Task: estimate the PBEsol result for TiYRbO4 [#107].
Answer: lowest optical phonon at the zone centre (negative if imaginary) -131.2 cm⁻¹ and mean electronic relative permittivity 4.087

Q: What does PBEsol give for Al4PAs3 [#25] (+2% equibiaxial strain in (001))?
A: The lowest optical phonon at the zone centre (negative if imaginary) is 88.15 cm⁻¹.

Q: What does SevenNet-0+D3(BJ) (machine-learned potential) give for InAlO3 [C2/m]?
A: The lowest optical phonon at the zone centre (negative if imaginary) is 28.20 cm⁻¹.

Q: What does PBE+D3(BJ) give for a sheet of GeSSe (+2% biaxial strain in its plane)?
A: The lowest optical phonon at the zone centre (negative if imaginary) is 131.2 cm⁻¹.

Q: What does MACE-MPA-0 (machine-learned potential) give for AuAlO2 [P3m1]?
A: The lowest optical phonon at the zone centre (negative if imaginary) is -34.54 cm⁻¹.

Q: What does SevenNet-l3i5+D3(BJ) (machine-learned potential) give for Al4TeSeS2 [P3m1] (+1.5% biaxial strain in the (0001) plane)?
A: The lowest optical phonon at the zone centre (negative if imaginary) is 21.80 cm⁻¹.

Q: What does PBEsol give for Sc3GaAs4 [P3m1]?
A: The lowest optical phonon at the zone centre (negative if imaginary) is 34.81 cm⁻¹.

Q: What does LDA give for 2H-WSe2 [#194] (-1% equibiaxial strain in (0001))?
A: The lowest optical phonon at the zone centre (negative if imaginary) is 25.08 cm⁻¹, the mean electronic relative permittivity is 12.87 and the long-wavelength refractive index (mean over directions) is 3.588.
As measured, unstrained WSe2 (P63/mmc) has a refractive index of 4.5 (at 589 nm, only one index listed).

Task: estimate the LDA result for WNb2 [P-3m1].
Answer: lowest optical phonon at the zone centre (negative if imaginary) 150.4 cm⁻¹

Q: What does TPSS give for Mg4HfN4 [P-43m]?
A: The lowest optical phonon at the zone centre (negative if imaginary) is 196.5 cm⁻¹.

Q: What does PET-OMat-S (machine-learned potential) give for Hg5CdS6 [#5]?
A: The lowest optical phonon at the zone centre (negative if imaginary) is 29.20 cm⁻¹.

Q: What does PET-OMat-S (machine-learned potential) give for LaH2 [#225] (using the LuH2 cell parameters)?
A: The lowest optical phonon at the zone centre (negative if imaginary) is 1194 cm⁻¹.